DFT results

amorphous oxide of In and Ga in the atomic ratio 3:1, In atom (neighbours O at 2.07, 2.09, 2.27 and 2.31 Å; H at 1.80 Å; nearest metal In at 3.09 Å; 1.8 Å from the defect) at interstitial H (charge -1; as H on metal; nearest metals In at 1.8 Å, In at 2.0 Å, Ga at 2.9 Å, In at 3.1 Å and In at 3.3 Å) / r²SCAN (remark: such values missed their lab check, which had only other elements; a learned potential made the glass; usually not the lowest form at this charge) / nuclear quadrupole interaction constant C_Q(¹¹⁵In) -275 MHz / η (EFG) 0.71
amorphous oxide of In and Zn in the atomic ratio 5:1, In atom (bonded to 5 O; 3.44 Å from the defect) at an O vacancy (charge +2; the missing O was bonded to 3 In; nearest metals In at 2.5 Å, In at 2.6 Å, In at 2.6 Å, In at 3.4 Å and In at 3.4 Å) / r²SCAN (remark: such values missed their lab check, which had only other elements; a learned potential made the glass) / nuclear quadrupole interaction constant C_Q(¹¹⁵In) -289 MHz / η (EFG) 0.73
amorphous InGaZnO_x (In/Ga/Zn molar ratio 10/1/1), In atom (bonded to 5 O; 3.47 Å from the defect) at an O vacancy (charge 0; the missing O was bonded to 2 Ga and 1 Zn; nearest metals Ga at 1.5 Å, Ga at 1.7 Å, Zn at 2.1 Å, Ga at 3.2 Å and In at 3.5 Å) / LAK on r2SCAN geometries (remark: such values missed their lab check, which had only other elements; a learned potential made the glass; it may ionize in a larger cell) / nuclear quadrupole interaction constant C_Q(¹¹⁵In) -243 MHz